1. amorphous In-Ga-Zn oxide (In:Ga:Zn = 5:1:6), In atom (bonded to 5 O; 3.61 Å from the defect) at an O vacancy (charge 0; the missing O was bonded to 2 In and 1 Ga; nearest metals In at 1.6 Å, Ga at 1.7 Å, In at 2.4 Å, Zn at 3.3 Å and In at 3.6 Å): r2SCAN meta-GGA (remark: not checked against measurements; a learned potential made the glass; it may ionize in a larger cell; with the core hole its sign may differ) In 1s binding energy shift in the initial-state approximation, relative to the In mean in the pristine film 0.28 eV, defect-induced initial-state shift in the In 1s binding energy of the same atom 0.20 eV
2. amorphous mixed oxide of indium, gallium and zinc in the atomic proportions 3:2:1, In atom (bonded to 6 O; 2.74 Å from the defect) at interstitial H (charge -1; as a hydroxyl; nearest metals Ga at 2.4 Å, Ga at 2.5 Å, Zn at 2.5 Å, In at 2.7 Å and In at 2.7 Å): r2SCAN meta-GGA (remark: not checked against measurements; a learned potential made the glass; it may ionize in a larger cell; metals trap two of the electrons, and in HSE06 such forms are almost never as stable as charge +1; without the cell's charged background, about 0.2 eV higher per unit of positive charge; with the core hole its sign may differ) In 1s binding energy shift in the initial-state approximation, relative to the In mean in the pristine film -0.06 eV, defect-induced initial-state shift in the In 1s binding energy of the same atom 0.04 eV
3. amorphous In-Ga-Zn oxide (In:Ga:Zn = 2:1:3), In atom (bonded to 5 O; to 6 O without the defect; 2.18 Å from the defect) at an O vacancy (charge 0; the missing O was bonded to 3 In and 1 Zn; nearest metals In at 2.2 Å, In at 2.3 Å, Zn at 2.4 Å, Zn at 3.2 Å and Zn at 3.2 Å): r2SCAN meta-GGA (remark: not checked against measurements; a learned potential made the glass; it may ionize in a larger cell; includes a lasting rearrangement of the glass; with the core hole its sign may differ) In 1s binding energy shift in the initial-state approximation, relative to the In mean in the pristine film 0.20 eV, defect-induced initial-state shift in the In 1s binding energy of the same atom 0.42 eV
4. non-crystalline In-Zn oxide of metal composition In:Zn = 2:1, In atom (bonded to 5 O; 3.45 Å from the defect) at an O vacancy (charge 0; the missing O was bonded to 3 In; nearest metals In at 1.7 Å, In at 2.1 Å, In at 3.4 Å, In at 3.6 Å and In at 3.8 Å): r2SCAN meta-GGA (remark: not checked against measurements; a learned potential made the glass; it may ionize in a larger cell; with the core hole its sign may differ) In 1s binding energy shift in the initial-state approximation, relative to the In mean in the pristine film -0.22 eV, defect-induced initial-state shift in the In 1s binding energy of the same atom -0.11 eV
5. amorphous mixed oxide of indium, gallium and zinc in the atomic proportions 10:1:1, In atom (bonded to 5 O and 1 H; to 6 O without the defect; 2.32 Å from the defect) at an O vacancy holding one H (charge +1; as H on metal; the missing O was bonded to 2 In and 1 Ga; nearest metals Ga at 2.0 Å, In at 2.3 Å, In at 2.7 Å, Zn at 3.7 Å and Ga at 3.8 Å): r2SCAN meta-GGA (remark: not checked against measurements; a learned potential made the glass; without the cell's charged background, about 0.2 eV higher per unit of positive charge; with the core hole its sign may differ) In 1s binding energy shift in the initial-state approximation, relative to the In mean in the pristine film 0.73 eV, defect-induced initial-state shift in the In 1s binding energy of the same atom 0.55 eV
6. non-crystalline In-Ga oxide of metal composition In:Ga = 3:1, In atom (bonded to 6 O; 3.68 Å from the defect) at an O vacancy (charge 0; the missing O was bonded to 2 In and 1 Ga; nearest metals In at 1.6 Å, Ga at 1.6 Å, In at 2.3 Å, In at 3.2 Å and Ga at 3.5 Å): r2SCAN meta-GGA (remark: not checked against measurements; a learned potential made the glass; with the core hole its sign may differ) In 1s binding energy shift in the initial-state approximation, relative to the In mean in the pristine film 0.02 eV, defect-induced initial-state shift in the In 1s binding energy of the same atom 0.01 eV
7. non-crystalline In-Zn oxide of metal composition In:Zn = 5:1, In atom (bonded to 5 O and 1 H; to 6 O without the defect; 2.29 Å from the defect) at an O vacancy holding one H (charge +1; as H on metal; the missing O was bonded to 4 In; nearest metals In at 2.0 Å, In at 2.4 Å, In at 2.5 Å, In at 2.7 Å and Zn at 3.1 Å): r2SCAN meta-GGA (remark: not checked against measurements; a learned potential made the glass; without the cell's charged background, about 0.2 eV higher per unit of positive charge; with the core hole its sign may differ) In 1s binding energy shift in the initial-state approximation, relative to the In mean in the pristine film 0.11 eV, defect-induced initial-state shift in the In 1s binding energy of the same atom 0.25 eV
8. non-crystalline InGaZnO4, In atom (bonded to 4 O and 1 H; to 6 O without the defect; 1.91 Å from the defect) at an O vacancy with one H 4.0 Å away (charge -1; as H on metal; the missing O was bonded to 1 In, 1 Ga and 1 Zn; the metals nearest to the vacant site are Ga at 1.4 Å, In at 1.7 Å, Zn at 2.2 Å, Zn at 3.3 Å and In at 3.5 Å): r2SCAN meta-GGA (remark: not checked against measurements; a learned potential made the glass; metals trap two of the electrons, and in HSE06 such forms are almost never as stable as charge +1; without the cell's charged background, about 0.2 eV higher per unit of positive charge; with the core hole its sign may differ) In 1s binding energy shift in the initial-state approximation, relative to the In mean in the pristine film -0.03 eV, defect-induced initial-state shift in the In 1s binding energy of the same atom 0.32 eV